Crystal	Space group	Theory	Remark	Result	lab value
Ge3N4	P31c	r2SCAN	-	theoretical Kane energy parameter of the lowest vertical band-to-band transition 0.91 eV	-
Ba2HfTe2Se2	I4/mmm	r2SCAN+rVV10	-	magnetic moment per atom 0.00 Bohr magnetons per atom	-
SmCrS₃	Pnma, no. 62	r2SCAN	-	mass density 5.29 g/cm^3; ΔE vs. competing phases 0 meV per atom	-
LiAuO₂	C2/m, no. 12	HSE06	-	theoretical Eg^dir 3.40 eV; theoretical band gap in the presence of spin-orbit coupling 2.98 eV	-
Cu₂NiGaO₆	R3, no. 146	r2SCAN+U	-	E_form -1.06 eV atom⁻¹	-
YInTe₂	R3̄m, no. 166	r2SCAN+rVV10	-	average volume per atom 33.3 Å³/atom	-
Sn2AsSe	P4/mmm	isotropic Eliashberg theory in PBEsol	-	isotropic Migdal–Eliashberg critical temperature 8.3 K	-
CaSi₂H₄I₂	C2/m, no. 12	rev-vdW-DF2	-	magnetic moment per atom 0.00 Bohr magnetons per atom	-
Tl₄Nb₂O₇	P3̄m1, no. 164	r2SCAN	-	mass density 6.96 g/cm^3; ΔE vs. competing phases 29 meV per atom; energy of cohesion 5.08 eV atom⁻¹	-
In3AsS3	Amm2	r2SCAN	-	magnetic moment per atom 0.00 Bohr magnetons per atom	-
SrCu₂As₂	I4/mmm, no. 139	r2SCAN	-	fraction of incident solar radiation absorbed by a flat surface 52 %; −ε1/ε2 at 555 nm 0.00; 555 nm reflectivity 48 %; light transmittance τv of a layer of thickness 10 nm under daylight illumination 48 %; 555 nm reflectivity contrast between light polarizations 40 points; ωp,mid/ωp,max (principal values) 1	-
Ba₂HgO₃	R3̄m, no. 166	r2SCAN+rVV10	-	lowest optical phonon frequency 50 cm^-1; wavenumber of the highest vibrational mode at the Brillouin zone center with TO–LO splitting 718 cm^-1; total width of the hyperbolic bands 228 cm^-1	-
tetragonal BiOBr	P4/nmm, no. 129	HSE06+D3	-	theoretical Eg^dir 3.30 eV; mass density 8.45 g/cm^3; ΔE vs. competing phases -94 meV per atom	smallest direct gap = 3.0 eV (293 K, optical absorption), density = 8.08 g/cm³ (288 K)
Cs₂In₂(Te₄O₁₀)(TeO₃)₂	P1̄, no. 2	HSE06	without LO-TO splitting	highest phonon wavenumber at q = 0 (without LO–TO splitting) 814 cm^-1	-
K₃VO₄	I4̄3m, no. 217	r2SCAN+rVV10	-	theoretical Eg^dir 4.33 eV	-
CsAlGeS₄	I4̄, no. 82	r2SCAN+rVV10	without LO-TO splitting	highest phonon wavenumber at q = 0 (without LO–TO splitting) 495 cm^-1	-